{"formula": "Ba2BiTaO6", "sg": "C2/m", "case": "-3% biaxial strain in the (010) plane", "xc": "GLLB-SC", "me* [m_e]": 0.62}
{"formula": "Ag2CdSnS4", "sg": "Ama2", "xc": "GW (G0W0@HSE06)", "calculated direct band gap [eV]": 1.175}
{"formula": "rhombohedral Mg4O7Zn3", "sg": "R-3m, no. 166", "xc": "r2SCAN meta-GGA", "cell parameter a [angstrom]": 2.993, "lattice parameter c [angstrom]": 51.26, "crystal density [g/cm^3]": 5.076, "mean nearest-neighbour (NN) spacing [angstrom]": 2.106, "minimum distance from O to its nearest neighbors [angstrom]": 2.093, "longest O–X distance (X = first-shell neighbor) [angstrom]": 2.139}
{"formula": "Mo2N", "sg": "P42/mnm", "case": "on the lattice of V2N", "xc": "r2SCAN meta-GGA", "DOS near EF (about ±0.2 eV) [states/eV per atom]": 0.523}
{"formula": "chalcopyrite CdGeP2", "sg": "I-42d", "case": "I-4 order", "xc": "r2SCAN meta-GGA", "calculated E_gap [eV]": 1.30, "experiment": "CdGeP2 (I-42d): band gap 1.8 eV (0 K)"}
{"formula": "beta-cristobalite SiO2", "sg": "I-42d", "case": "+2.4% biaxial strain in the (100) plane, other dimensions held", "xc": "r2SCAN meta-GGA", "remark": "doubtful: two programs disagree under PBEsol", "mh* (harmonic average over directions) [m_e]": 2.774}
{"formula": "ZrPt6Al", "sg": "P4/mmm", "xc": "r2SCAN meta-GGA", "cell volume per atom [Å³/atom]": 15.5}
{"formula": "monoclinic S3Se3Sn4Zn2", "sg": "C2/m, no. 12", "xc": "DFT (PBEsol)", "cell volume per atom [Å³/atom]": 22.5}
{"formula": "ZrIr2Pd", "sg": "P4/mmm", "xc": "r2SCAN meta-GGA", "DOS near EF (about ±0.2 eV) [states/eV per atom]": 0.625, "average electron speed at the Fermi level [10⁵ m/s]": 4.914, "G_VRH [GPa]": 134.5, "polycrystalline Young's modulus (Hill) [GPa]": 342.9, "single-crystal elastic constant C11 [GPa]": 392.8, "single-crystal elastic constant C12 [GPa]": 172.4}
{"formula": "tetragonal CdMnZn2", "sg": "I4/mmm, no. 139", "xc": "MS-B86bl", "DOS near EF (about ±0.4 eV) [states/eV per atom]": 0.404, "maximum site-projected spin moment [Bohr magnetons]": 3.731}
{"formula": "monoclinic Ba2HfSe4", "sg": "P21/m, no. 11", "case": "shear strain of +3.38% between the [100] and [010] directions", "xc": "HSE06 hybrid DFT", "calculated direct band gap [eV]": 3.006, "energy relative to the unstrained structure [meV/atom]": 0.095, "shearing stress (τ) [GPa]": 0.036}
{"formula": "Sr4Au3Sn", "sg": "Pmm2", "xc": "DFT (PBEsol)", "DOS near EF (about ±0.2 eV) [states/eV per atom]": 0.666}
{"formula": "NiCu6", "sg": "C2/m", "case": "-0.75% uniaxial strain along [010]", "xc": "HSE12", "calculated E_gap [eV]": 0.00}
{"formula": "monoclinic Au4CoS7Sn2", "sg": "C2, no. 5", "xc": "ωB97X", "remark": "not the ground state", "magnetic moment [μB/atom]": 0.21}
{"formula": "tetragonal FeMoV6", "sg": "P4/mmm, no. 123", "xc": "MACE-MPA-0 (machine-learned potential)", "cell volume per atom [Å³/atom]": 13.4}
{"formula": "rhombohedral Al2C3V5", "sg": "R-3m, no. 166", "xc": "r2SCAN meta-GGA", "cell parameter a [angstrom]": 2.898, "lattice parameter c [angstrom]": 46.44, "crystal density [g/cm^3]": 5.085, "mean nearest-neighbour (NN) spacing [angstrom]": 2.152, "minimum distance from V to its nearest neighbors [angstrom]": 1.988, "longest V–X distance (X = first-shell neighbor) [angstrom]": 2.080}
{"formula": "rhombohedral CdO8S2Sr", "sg": "R-3, no. 148", "xc": "r2SCAN meta-GGA", "formation energy [eV/atom]": -2.00}
{"formula": "tetragonal NbPd8Ti", "sg": "P4/m, no. 83", "case": "pressurized to 4 GPa", "xc": "HISS", "calculated E_gap [eV]": 0.00}
{"formula": "tetragonal Pb3SeTe2", "sg": "I4/mmm, no. 139", "xc": "revTPSS", "photon energy at which the absorption coefficient reaches 10 μm⁻¹ [eV]": 1.328, "reflectivity at 589 nm [%]": 65.02, "n at 589 nm": 6.266, "589 nm extinction coefficient": 4.342, "n at 193 nm": 1.189, "193 nm extinction coefficient": 1.800}
{"formula": "Hf4Pt4Zn3Cd", "sg": "P-1", "case": "+1.2% biaxial strain in the (010) plane", "xc": "AM05", "DOS near EF (about ±0.4 eV) [states/eV per atom]": 0.430}
{"formula": "monoclinic Cu2In2S3Te", "sg": "C2, no. 5", "xc": "DFT-LDA", "remark": "doubtful: it includes the strain energy of another functional's geometry", "formation energy [eV/atom]": -0.44}
{"formula": "monoclinic Rb2S4SrZn2", "sg": "C2/m, no. 12", "xc": "PET-MAD-S 1.6 (machine-learned potential)", "incompressibility [GPa]": 25}
{"formula": "rhombohedral CaS2Sc", "sg": "R-3m, no. 166", "xc": "HSE12s", "DOS near EF (about ±0.2 eV) [states/eV per atom]": 0.343, "average electron speed at the Fermi level [10⁵ m/s]": 6.215, "G_VRH [GPa]": 58.42, "polycrystalline Young's modulus (Hill) [GPa]": 142.3, "single-crystal elastic constant C11 [GPa]": 156.9, "single-crystal elastic constant C12 [GPa]": 40.31}
{"formula": "PtS", "sg": "P42/mmc", "case": "+0.75% biaxial strain in the (001) plane", "xc": "r2SCAN meta-GGA", "lowest optical phonon frequency at Γ (imaginary shown as negative) [cm-1]": 107.7}